1. 4H-SiC (space group P6_3mc), scandium-phosphorus pair (Sc_Si–P_C), 4H host, +1 charge state, spin-1/2 center at quasi-cubic C and Si sites, symmetry close to Cs: HSE06 net spin magnetization summed over all C sites 0.86 electrons, net spin magnetization summed over all P sites 0.01 electrons, net spin magnetization summed over all Sc sites 0.09 electrons, net spin magnetization summed over all Si sites 0.04 electrons